formula	symmetry	system	method	result	experiment
2H-CuAlO2	P6_3/mmc, no. 194	Cu-site Pt, on 1 of 8 sublattice sites	DFT-r2SCAN	net spin moment of the cell 0.945 μB; largest spin moment on one atom 0.210 μB	-
SrAgIn2	R-3m, no. 166	-	PET-MAD-S 1.6 (machine-learned potential)	elastic constant C44 22.41 GPa; Poisson's ratio (Hill average) 0.261; longitudinal speed of sound in a polycrystal 3.308 km/s; transverse speed of sound in a polycrystal 1.880 km/s; elastic Debye temperature 204.5 K	-
IrSe2	Pnma	In substituting for Ir (site 2 of 2), 1 in 16	r2SCAN+D3(BJ)	theoretical widest gap near the Fermi level 0.278 eV; theoretical gap between filled and empty levels 0.278 eV	undoped IrSe2 (Pnma): optical gap 1.0 eV (300 K, direct, approximate)
SnGe2	Cmcm, no. 63	(1 1 0)-oriented surface, 8.2 Å film with H-terminated surfaces	DFT-r2SCAN	distance between the film's outermost nuclei other than H 6.957 Å; shortest distance between two atoms other than H 2.448 Å	-
FeCoP4	P2/m, no. 10	neutral Co vacancy, 24 atoms per supercell	DFT-PBEsol	mean outward shift of the defect site's first shell of neighbours -0.080 Å; largest shift of a host atom 0.170 Å	-
SrCoNi2	R-3m, no. 166	(11-20)-oriented surface, 8.0 Å thick film	mBEEF	density of states within about 0.2 eV of the Fermi level 0.623 states/eV per atom; spin polarisation near the Fermi level -43.15 %; largest spin moment on one atom 1.971 μB	-
Mg6Sn5Bi	C2/m, no. 12	Sn-site Zn (site 3 of 3), on 1 of 10 sublattice sites	DFT-HSE06	substitution energy 0.10 eV	-
Cr3Mn4	I4/mmm, no. 139	(1 0 1)-oriented surface, 8.2 Å thick film	r2SCAN+rVV10	work function 4.34 eV	-